r2SCAN+rVV10 gives the reaction Si-O + HCl → Si-Cl + H-O of one molecule with one Si-O bond in reduced-density amorphous SiO2 (at one 1.63 Å bond picked as typical, with the attacked Si bonded to 4 O, and the leaving O to 2 Si at an angle of 127° to the bond) (remark: barely checked against measurements; the glass is a bond-switching model; probably about 0.2 eV too low, to judge by coupled cluster on molecules) an energy of the transition state with respect to the separated reactants (free molecule and glass) of 1.64 eV and a transition-state energy above the molecule's lowest state beside the bond of 2.05 eV.

GGA-PBEsol predicts that zinc blende AlN with Mg on 25% of the cation sites and Sn on 25% of the cation sites (stress-free, one quasi-random Al24Mg12Sn12N48 cell) (remark: not checked against measurements) has an energy referenced to the wurtzite polymorph of 25.8 meV per formula unit.

HSE predicts that substitutional Pt next to substitutional Sb in elemental silicon-I (charge 0, spin 1/2, about Cs symmetry, nucleus: Sb with 3 Si at 2.52 to 2.53 Å and 1 Pt at 2.55 Å, part of the defect, 2.55 Å from the atom with the most spin) (remark: the isotropic part lacks core polarization) has an isotropic ¹²¹Sb hyperfine coupling constant of -86.2 MHz and an anisotropic HFCC A_dip(¹²¹Sb) (with A∥ = A_iso + 2A_dip) of -2.20 MHz.

r2SCAN+rVV10 gives (Hf, C)-codoped rock-salt Al0.67Sc0.33N with 8.33% of the cations replaced by Hf and 8.33% of the anions by C (stress-free, one quasi-random Al28Sc16Hf4C4N44 cell) (remark: not checked against measurements) an a lattice parameter of 4.281 Å.

r2SCAN on HSE06 geometries gives a W substitutional on Hf next to interstitial O in ordered Hf0.5Zr0.5O2 in Pc, monoclinic (polar orthorhombic phase, Hf and Zr in alternate (001) planes, charge -1, spin 1/2, about C1 symmetry, nucleus: O with 1 W at 1.85 Å and 2 Zr at 2.30 to 2.38 Å, part of the defect, 1.85 Å from the atom with the most spin) (remark: in a test radical the isotropic part was over 25% off the all-electron value) an a_iso(¹⁷O) of 2.22 MHz and an electron–nuclear dipolar coupling constant T for ¹⁷O (A∥ = A_iso + 2T) of 1.86 MHz.

r²SCAN predicts that the 14 non-hydroxyl O atoms (those within 4 Å of the defect) at interstitial H (charge -1; as a hydroxyl; nearest metals Ga at 2.5 Å, Ga at 2.8 Å, Ga at 2.8 Å, Ga at 2.8 Å and Zn at 3.2 Å) in a-Ga-Zn-O (cation ratio Ga:Zn = 5:1) (remark: not checked against measurements; a learned potential made the glass; metals trap two of the electrons; without the cell's charged background, about 0.2 eV higher per unit of positive charge) has a site-averaged initial-state O 1s CLBE shift relative to the same sites without the defect of -0.04 eV.

RPBE on r2SCAN+rVV10 geometries predicts that a shorted capacitor of polar (Pca21) Hf0.5Zr0.5O2 (001) between Ti-ended TiN(111) electrodes (8 cation planes thick, ordered alloy, rock-salt TiN strained to fit the film, abrupt single-domain model, polarization counted from cubic fluorite, with Ta in place of the metal of the electrode's first plane at its top interface, polarized away from the top interface) (remark: not checked against measurements; the film became distorted at an interface) has an out-of-plane electric field in the film (negative when opposite to the polarization) of -3.0 MV/cm.

RPBE ΔSCF on r2SCAN+rVV10 geometries gives an N atom (in C8H20N2Si; bonded to 2 C and Si, and to Ru of the surface) of reacted SiH2(NEt2)2 (split into C8H20N2Si (on O and Ru) and 2 × H (on Ru)) on Ru(0001) surface with a 1/4 ML p(2×2) oxygen adlayer in hcp hollow sites (coverage 0.57 per nm²) (remark: its lab check passed, but had no case like this; other products may be lower) an EB(N 1s) (EF = 0, calibrated to one experimental line) of 398.55 eV.

HSE predicts that a Sn substitutional on Ga next to an In-site vacancy in indium gallium zinc oxide in P2/m, monoclinic (with its cations ordered, on the In site with 6 O neighbours at a mean 2.19 Å, net spin 2 μB at charge +2 and 1 μB at charge +1) (remark: the same atoms are lower as another defect; such values missed their lab check) has an effective harmonic phonon energy of the q = +2 potential energy curve in the +2/+1 configuration coordinate diagram of 27 meV, a lattice relaxation energy in charge state +1, starting from the relaxed structure of charge state +2 of 1.20 eV, a S (q = +1, from the q = +2 geometry) of 33, an effective harmonic phonon energy of the q = +1 potential energy curve in the +2/+1 configuration coordinate diagram of 32 meV and a full width at half maximum of the emission band at 0 K for electron capture at charge +2 of 0.50 eV.

RPBE predicts that Pd diffusion along the Σ11 (113)[1-10] symmetric tilt grain boundary in fcc Cu (remark: the same calculation in r2SCAN missed its lab check) has an energy change on segregation from the lowest-energy site in bulk Cu (negative if energetically favourable) of -0.09 eV.

PBEsol on r2SCAN geometries gives dissolved Be in PtAl2 in Fm-3m (rich limits set by the pure elements or spontaneous vacancies, ignoring other compounds) (remark: the same calculation in r2SCAN missed its lab check) a Pt-rich equilibrium activation enthalpy of diffusion via V_Al, with its most stable site as the zero of energy of 2.07 eV and an equilibrium Ea for Al-vacancy-assisted diffusion from the ground-state site, Al-rich of 4.48 eV.

GGA-PBEsol gives the band of the antisymmetric Mo-O stretch of O bonded to La and Mo (2 modes per cell) at the reacting site after the step MoO2Cl2 → MoO2Cl* + Cl* on bare hexagonal La2O3(0001) (1.2 nm² cell) (remark: not checked against measurements; the product may have lower forms) an IR intensity per cell with the field normal to the surface of 0.8 km/mol.